Computed values

crystal, symmetry, case, functional, remark, result
anatase TiO2, I41/amd, "N on O's site next to interstitial H, charge +1, spin 1/2, about Cs symmetry, nucleus: N with 1 H at 1.03 Å and 3 Ti at 2.07 to 2.47 Å, part of the defect and with the most spin", HSE06, this charge is never the stable one, isotropic part of the nitrogen-14 hyperfine tensor 24.3 MHz; nitrogen-14 anisotropic hyperfine parameter (A∥ − a)/2 38.2 MHz; C_Q(¹⁴N) 5.10 MHz; EFG asymmetry parameter η 0.56; net unpaired spin inside the atomic Voronoi polyhedron 0.774 electrons; net s-electron spin within the atom's projector augmented-wave sphere 0.019 electrons
Si2N2O, #36, "vacancy–hydrogen defect pair (V_{N}–H_{i}), charge -1, spin 1/2, about C1 symmetry, nucleus: N with 3 Si at 1.71 to 1.78 Å, 3.21 Å from the atom with the most spin", DD-PBE0 on HSE06 geometries, this charge is never the stable one, isotropic part of the nitrogen-14 hyperfine tensor 31.2 MHz; nitrogen-14 anisotropic hyperfine parameter (A∥ − a)/2 2.24 MHz; C_Q(¹⁴N) -2.22 MHz; net unpaired spin inside the atomic Voronoi polyhedron 0.056 electrons
wurtzite GaN, #186, "boron–boron defect pair (B_{Ga}–B_{Ga}), charge +1, spin 1/2, about C1 symmetry, nucleus: N with 1 B at 1.64 Å and 3 Ga at 1.99 to 2.01 Å, 2.49 Å from the atom with the most spin", PBEsol on HSE06 geometries, -, isotropic part of the nitrogen-14 hyperfine tensor 14.7 MHz; nitrogen-14 anisotropic hyperfine parameter (A∥ − a)/2 5.12 MHz; C_Q(¹⁴N) 0.93 MHz; net unpaired spin inside the atomic Voronoi polyhedron 0.100 electrons
hexagonal BN, -, "hydrogen interstitial (H_{i}), at the measured lattice, charge 0, spin 1/2, about C3v symmetry, nucleus: N with 3 B at 1.45 Å, 3.26 Å from the atom with the most spin, mean of 3 alike", PBEsol on HSE06 geometries, this charge is never the stable one, isotropic part of the nitrogen-14 hyperfine tensor 0.16 MHz; nitrogen-14 anisotropic hyperfine parameter (A∥ − a)/2 0.75 MHz; C_Q(¹⁴N) 0.19 MHz; net unpaired spin inside the atomic Voronoi polyhedron 0.015 electrons
wurtzite AlN, P63mc, "P on Al's site, charge -1, spin 1/2, about Cs symmetry, nucleus: N with 3 Al at 1.82 to 1.83 Å, 2.52 Å from the atom with the most spin", r2SCAN on HSE06 geometries, this charge is never the stable one; in a test radical the isotropic part was over 25% off the all-electron value, isotropic part of the nitrogen-14 hyperfine tensor 54.6 MHz; nitrogen-14 anisotropic hyperfine parameter (A∥ − a)/2 8.23 MHz
β-Si3N4, -, "manganese-for-silicon substitution (Mn_{Si}), charge +1, spin 1, about Cs symmetry, nucleus: N with 2 Si at 1.75 to 1.76 Å and 1 Mn at 1.78 Å, 1.78 Å from the atom with the most spin, mean of 2 alike", r2SCAN on HSE06 geometries, in a test radical the isotropic part was over 25% off the all-electron value, isotropic part of the nitrogen-14 hyperfine tensor -0.05 MHz; nitrogen-14 anisotropic hyperfine parameter (A∥ − a)/2 2.06 MHz
InGaZnO4, #10, "nitrogen–vacancy defect pair (N_{O}–V_{In}), Ga and Zn ordered in rows, charge 0, spin 1, on the In site with 6 O at a mean 2.19 Å and the O site with 1 Ga and 3 In at a mean 2.15 Å, about C1 symmetry, nucleus: N with 1 O at 1.23 Å, 1 Zn at 2.13 Å and 2 In at 2.36 to 2.45 Å, part of the defect and with the most spin", r2SCAN on HSE06 geometries, in a test radical the isotropic part was over 25% off the all-electron value, isotropic part of the nitrogen-14 hyperfine tensor 21.2 MHz; nitrogen-14 anisotropic hyperfine parameter (A∥ − a)/2 -11.6 MHz
alpha-quartz SiO2, #154, "nitrogen–copper defect pair (N_{O}–Cu_{i}), charge -1, spin 1/2, about C1 symmetry, nucleus: N with 2 Si at 1.64 Å and 1 Cu at 1.90 Å, part of the defect, 1.9 Å from the atom with the most spin", PBEsol on HSE06 geometries, this charge is never the stable one, isotropic part of the nitrogen-14 hyperfine tensor 16.0 MHz; nitrogen-14 anisotropic hyperfine parameter (A∥ − a)/2 2.08 MHz; C_Q(¹⁴N) -1.45 MHz; net unpaired spin inside the atomic Voronoi polyhedron 0.041 electrons
monoclinic HfO2, #14, "nitrogen interstitial (N_{i}), charge +2, spin 1/2, about C1 symmetry, nucleus: N with 2 O at 1.35 to 1.36 Å and 4 Hf at 2.40 to 2.93 Å, part of the defect and with the most spin", DD-PBE0 on HSE06 geometries, -, isotropic part of the nitrogen-14 hyperfine tensor 42.6 MHz; nitrogen-14 anisotropic hyperfine parameter (A∥ − a)/2 42.5 MHz; C_Q(¹⁴N) 5.16 MHz; net unpaired spin inside the atomic Voronoi polyhedron 0.671 electrons
beta-SiC, -, "nitrogen–vacancy defect pair (N_{C}–V_{Si}), 3C polytype, charge 0, spin 3/2, about C3v symmetry, nucleus: N with 3 Si at 1.78 Å, part of the defect, 3.45 Å from the atom with the most spin", HSE06, a state with opposed spins is lower; not HSE06's ground state, isotropic part of the nitrogen-14 hyperfine tensor 3.30 MHz; nitrogen-14 anisotropic hyperfine parameter (A∥ − a)/2 0.93 MHz; C_Q(¹⁴N) -2.25 MHz; EFG asymmetry parameter η 0.00; net unpaired spin inside the atomic Voronoi polyhedron 0.057 electrons; net s-electron spin within the atom's projector augmented-wave sphere 0.004 electrons
beta-Ga2O3, C2/m, "N on O's site next to a vacancy of Ga, charge +3, spin 1/2, on the Ga site with 4 O at a mean 1.84 Å and the O site with 3 Ga at a mean 1.91 Å, about Cs symmetry, nucleus: N with 3 O at 1.32 to 1.33 Å, part of the defect and with the most spin", r2SCAN on HSE06 geometries, in a test radical the isotropic part was over 25% off the all-electron value, isotropic part of the nitrogen-14 hyperfine tensor 134 MHz; nitrogen-14 anisotropic hyperfine parameter (A∥ − a)/2 30.1 MHz
theta-Al2O3, -, "nitrogen-for-oxygen substitution (N_{O}), charge 0, spin 1/2, on the O site with 3 Al at a mean 1.79 Å, about Cs symmetry, nucleus: N with 3 Al at 1.82 to 1.91 Å, part of the defect and with the most spin", PBEsol on HSE06 geometries, -, isotropic part of the nitrogen-14 hyperfine tensor 18.6 MHz; nitrogen-14 anisotropic hyperfine parameter (A∥ − a)/2 36.3 MHz; C_Q(¹⁴N) 5.15 MHz; net unpaired spin inside the atomic Voronoi polyhedron 0.779 electrons